First-principles data

formula	symmetry	case	functional	remark	result
gas-phase reaction Zr(MeCp)2Me(OMe) + HF → Zr(MeCp)2MeF + MeOH	-	-	r2SCAN-D4//PBE0-D3(BJ)	not checked against measurements; the reactants first form a complex; the barrier from the reactants' complex may be much higher	one-step enthalpic barrier at 298 K, measured from the isolated reactants -38.1 kJ mol⁻¹
Zn(C$_{2}$H$_{5}$)$_{2}$F(a) → Zn(C$_{2}$H$_{5}$)$_{2}$(a) + F(a) on the Mo(110) facet	-	-	harmonic transition-state theory on r2SCAN+rVV10//rev-vdW-DF2	the same calculation in rev-vdW-DF2 missed its lab check on barriers; the path may not begin at the reactant's pose; no saddle was found on the path	log10 k$_{b}$ (s⁻¹ per site, unit coverages) at 300 °C 11.5
Ru (0001), bare	-	tricarbonyl(trimethylenemethane)ruthenium adsorbed on a full inhibitor layer of bis(dimethylamino)dimethylsilane (bound by SiMe2(NMe2)2 → SiC6H17N2* + ½ H2; 1.9 per nm²), less one molecule per cell,, cell footprint 1.57 nm²	r2SCAN+rVV10	-	shortest carbon–ruthenium distance, from the molecule to the surface 2.04 angstrom; height of the precursor Ru atom above the topmost heavy atom of the undisturbed layer -2.4 angstrom; net Bader charge of the adsorbed molecule -1.74 e
gas-phase reaction SiH3(OtBu) → SiH2(OtBu) + H	-	-	r2SCAN-D4//PBE0-D3(BJ)	-	bond dissociation enthalpy, ΔH_298 366.0 kJ mol⁻¹
single gas-phase pair of neutral O and Sr atoms	-	energies in the center-of-mass system, classical scattering by the repulsive branch of the lowest state identified	scalar-relativistic ωB97M-V	not checked against measurements	momentum transfer cross-section σ$_{mt}$ at a collision energy of 100 eV 2.62 Å²; momentum transfer cross-section σ$_{mt}$ at a collision energy of 300 eV 1.60 Å²; momentum transfer cross-section σ$_{mt}$ at a collision energy of 1000 eV 0.770 Å²; momentum transfer cross-section σ$_{mt}$ at a collision energy of 3000 eV 0.342 Å²
reaction TiCl4* + SiI3* → TiCl3* + SiClI3* on Si-terminated TiSi(210) (axes b < c < a)	-	-	r2SCAN+rVV10//rev-vdW-DF2	the same calculation in rev-vdW-DF2 missed its lab check; an adsorbate has partly split; close to its periodic image, so may depend on the cell's size; only an estimate, as no saddle converged	barrier height from the separately adsorbed reactants 1.61 eV
ZrO2	Pca21	Cl on O's site, on the 4a site with 3 Zr + 1 O neighbours at a mean 2.23 Å	DD-RSH-CAM	the carriers may be the host's own; this method missed its lab check	transition level ε(+/−) measured from the VBM 5.60 eV; transition level ε(+/−) measured down from the CBM 0.86 eV
Ti-substituted Pca2₁ Hf$_{0.5}$Zr$_{0.5}$O$_{2}$, 6.25% of cation sites	-	(111)-oriented film, ε = -3% (biaxial), one Hf$_{15}$Zr$_{15}$Ti$_{2}$O$_{64}$ special quasirandom structure, monodomain, x1 along the long cell axis, x3 along P referenced to fluorite	LDA	not checked against measurements	piezoelectric tensor component e$_{33}$ -2.56 C/m²; piezoelectric tensor component e$_{31}$ -1.02 C/m²; piezoelectric tensor component e$_{32}$ -1.94 C/m²; piezoelectric tensor component e$_{15}$ -0.13 C/m²; piezoelectric tensor component e$_{24}$ 0.88 C/m²
silyl-transfer reaction Sn(CH$_{3}$)$_{4}$ + SiH$_{4}$ → Sn(SiH$_{3}$)(CH$_{3}$)$_{3}$ + CH$_{4}$ in the gas phase	-	-	transition-state theory with Eckart tunneling on ωB97M-V//ωB97X-D3(BJ)	not checked against measurements	log10 rate constant (cm3 molecule-1 s-1, 100 °C, high-P limit) -50.3; log10 rate constant (cm3 molecule-1 s-1, 200 °C, high-P limit) -42.4; log10 rate constant (cm3 molecule-1 s-1, 300 °C, high-P limit) -37.0; log10 rate constant (cm3 molecule-1 s-1, 400 °C, high-P limit) -33.2
cluster of 3 Mo atoms on TiN(111) where the next N layer is replaced in full by O	-	most favorable adsorption geometry found, cluster unreacted with the surface	r2SCAN+rVV10	this method missed its lab check; an idealized termination	E$_{b}$/n relative to isolated adatoms (positive = attractive) 0.40 eV; binding energy of one atom to the rest of the adsorbed cluster, relative to an isolated adatom (positive if bound) 0.90 eV; energy per atom above the bulk-metal reference 2.94 eV; binding energy per atom relative to free atoms (positive = bound) 3.05 eV
Cu (111), bare	-	reaction [CH3O3S]* + HfCl4 → Cl* + [CH3O3S]HfCl3* at a full inhibitor layer of methanesulfonic acid (bound by MeSO3H → CH3SO3* + ½ H2; 5.4 per nm²), 1.48 nm² surface unit cell, gas-phase pressure of 10 Pa	transition-state theory on rev-vdW-DF2//r2SCAN+rVV10	not checked against measurements; the reference layer relaxed to a lower form; with estimated vibrations	log10 k$_{fwd}$ (k$_{fwd}$ in s⁻¹, adsorbed reactant) at 250 °C -0.3
outward O diffusion at Si-terminated C54 TiSi$_{2}$(111)	-	axes a < b < c, the most weakly bound atom of an adsorbed layer of 10.3 O atoms/nm² (7 per cell), with the others left on the surface, from its most stable site 2.15 to 4.3 Å deep to that up to 2.15 Å deep	r2SCAN+rVV10 + harmonic transition-state theory on rescaled rev-vdW-DF2 geometries and vibrations	not checked against measurements; the clean surface is partly reconstructed; rough, as the saddle is mainly a motion of other atoms	log₁₀ k (T = 200 °C, k in s⁻¹) 10.1; log₁₀ k (T = 300 °C, k in s⁻¹) 10.6; log₁₀ k (T = 400 °C, k in s⁻¹) 11.0
gas-phase adduct of Ru(CO)$_{4}$ with SiH$_{2}$Cl$_{2}$ preceding oxidative addition to form RuH(SiHCl$_{2}$)(CO)$_{4}$	-	calculated as a singlet	ωB97X-D3(BJ)	-	Si–H separation for the bond that undergoes scission in the reaction 1.47 angstrom; Si-H Mayer bond order (bond broken by the reaction) 0.95; Ru-Si bond distance (bond that forms during the reaction) 3.44 angstrom; Mayer bond order for the ruthenium–silicon bond established in the course of the reaction 0.04; Ru-H bond distance (bond that forms during the reaction) 3.43 angstrom; Mayer bond order for the ruthenium–hydrogen bond established in the course of the reaction 0.00
single gas-phase pair of neutral La and W atoms	-	state: lowest found, energy reference: free atoms	scalar-relativistic ωB97M-V	not checked against measurements; lacks spin-orbit coupling, which matters here	interaction energy ΔE$_{int}$ at 1.8 Å 3.479 eV; interaction energy ΔE$_{int}$ at 2 Å -1.506 eV; interaction energy ΔE$_{int}$ at 2.2 Å -2.743 eV
the reaction MoI4* + H* → MoI3* + HI* on Si-terminated tetragonal MoSi2(112)	-	-	RPBE//rev-vdW-DF2	close to its periodic image, so may depend on the cell's size; further bonds break past the saddle	barrier height from the separately adsorbed reactants 1.83 eV
amorphous In-Ga oxide (In:Ga = 1:1)	-	In atom (bonded to 6 O at 2.10 to 2.38 Å), defect-free, quenched sample 3	r2SCAN	such values missed their lab check, which had only other elements; a learned potential made the glass	¹¹⁵In C_Q -190 MHz; electric-field-gradient (EFG) asymmetry η 0.45